## SnNi4U (F-43m, No. 216)
r2SCAN meta-GGA results
stiffness matrix element C11: 209 GPa
stiffness matrix element C12: 134 GPa
stiffness matrix element C44: 57.1 GPa

## C7H8O2S (P-1, No. 2)
r2SCAN+rVV10 results
stiffness matrix element C24: -0.2 GPa
stiffness matrix element C25: 1.9 GPa
stiffness matrix element C26: 0.0 GPa
stiffness matrix element C34: 8.3 GPa
stiffness matrix element C35: 0.7 GPa
stiffness matrix element C36: 1.0 GPa

## SnPdAg2 (F-43m, No. 216)
r2SCAN meta-GGA results
stiffness matrix element C11: 116 GPa
stiffness matrix element C12: 113 GPa
stiffness matrix element C44: 53.1 GPa

## Sr3Fe2IrO9 (P-3m1)
r2SCAN+U results
stiffness matrix element C11: 271 GPa
stiffness matrix element C12: 105 GPa
stiffness matrix element C13: 97.5 GPa
stiffness matrix element C33: 272 GPa
stiffness matrix element C44: 72.6 GPa
stiffness matrix element C14: 8.5 GPa

## Mg3Pt2Zn2 (C2/m)
r2SCAN meta-GGA results
remark: elastically unstable
stiffness matrix element C46: 42.4 GPa

## Pt2Ni3 (Pm, No. 6)
r2SCAN meta-GGA results
stiffness matrix element C46: -29.0 GPa

## FeBaN3 (Cmcm, No. 63)
r2SCAN meta-GGA results
remark: elastically unstable
stiffness matrix element C44: 35.5 GPa
stiffness matrix element C55: 23.0 GPa
stiffness matrix element C66: -5.4 GPa

## InRh4As3 (Imm2, No. 44)
r2SCAN meta-GGA results
stiffness matrix element C44: 88.2 GPa
stiffness matrix element C55: 67.2 GPa
stiffness matrix element C66: 77.7 GPa